Calculated properties

NaNbCl$_6$, two-dimensional (2D) nanosheet, +3% in-plane biaxial strain by r²SCAN+D3(BJ)-ATM → strain energy 2.753 meV/atom, average in-plane stress σ$_{2D}$ (+ tensile, − compressive) 0.490 N/m